Task: estimate the MACE-MPA-0 (machine-learned potential) result for a (001)-oriented surface of V-Mo compound V10Mo [C2/m] (5.6 Å film).
Answer: surface formation energy 2.93 J/m^2

Q: What does HSE06 hybrid DFT give for a (10-10)-oriented surface of Cu-Al compound Cu5Al [P-62m] (7.6 Å film) (remark: doubtful: it includes the strain energy of another functional's geometry)?
A: The surface formation energy is 1.56 J/m^2.

Task: estimate the r2SCAN meta-GGA result for a (010)-oriented surface of In-Au-Sn-Bi compound InAu2SnBi [C2/m] (8.9 Å film).
Answer: surface formation energy 0.51 J/m^2

Task: estimate the r2SCAN+SOC result for the (010) surface of MgAg2SiSSe3 [Cm] (12.2 Å film) (remark: doubtful: it includes the strain energy of another functional's geometry).
Answer: surface formation energy 0.46 J/m^2

Task: estimate the HSE12s result for a (100)-oriented surface of magnesium silicide (Mg3Si2) [P4_32_12] (7.8 Å film) (remark: doubtful: it includes the strain energy of another functional's geometry).
Answer: surface formation energy 0.70 J/m^2

Task: estimate the OFR2 result for the (100) surface of TiAg4 [I4/m] (12.8 Å film) (remark: doubtful: it includes the strain energy of another functional's geometry).
Answer: surface formation energy 1.70 J/m^2

Q: What does BEEF-vdW give for a (110)-oriented surface of V-W-Ru compound V5WRu4 [P4/mmm] (6.3 Å film) (remark: doubtful: it includes the strain energy of another functional's geometry)?
A: The surface formation energy is 2.63 J/m^2.

Task: estimate the r2SCAN+rVV10 result for the (001) surface of Rh2Ni3 [Immm] (19.2 Å film).
Answer: surface formation energy 2.59 J/m^2

Task: estimate the DFT (PBEsol) result for a (100)-oriented surface of Hg2CdSTe2 [Cmc2_1] (13.3 Å film).
Answer: surface formation energy 0.15 J/m^2

Q: What does MACE-MPA-0 (machine-learned potential) give for the (110) surface of ScTiNi2 [P4/mmm] (6.4 Å film)?
A: The surface formation energy is 1.35 J/m^2.

Task: estimate the r2SCAN meta-GGA result for the (101) surface of Pd4Si [P4/nbm] (9.1 Å film).
Answer: surface formation energy 1.54 J/m^2

Task: estimate the PET-OMAD-S (machine-learned potential) result for a (100)-oriented surface of silver copper indium selenide (Ag2CuInSe4) [I-42m] (7.1 Å film).
Answer: surface formation energy 0.26 J/m^2

Q: What does HSE06 hybrid DFT give for the (100) surface of Nb2TiMoC4 [I-4m2] (4.4 Å film) (remark: doubtful: it includes the strain energy of another functional's geometry)?
A: The surface formation energy is 1.59 J/m^2.

Task: estimate the vdW-DF-cx result for a (110)-oriented surface of potassium lithium tin telluride (K2Li2SnTe4) [Fmm2] (17.3 Å film) (remark: doubtful: it includes the strain energy of another functional's geometry).
Answer: surface formation energy 0.34 J/m^2

Q: What does HSE06 hybrid DFT give for a (001)-oriented surface of Ti-Ir-Zn compound Ti5Ir6Zn [Immm] (18.5 Å film) (remark: doubtful: it includes the strain energy of another functional's geometry)?
A: The surface formation energy is 2.69 J/m^2.

Q: What does HSE06 hybrid DFT give for a (001)-oriented surface of Au-Al compound Au4Al [P2_13] (6.9 Å film) (remark: doubtful: it includes the strain energy of another functional's geometry)?
A: The surface formation energy is 1.06 J/m^2.